First-principles data

DFT (LDA) run on ZrNi2Ge3 (I4/mmm), (001)-oriented surface, thickness t = 11.9 Å finished: E_vac − EF = 5.14 eV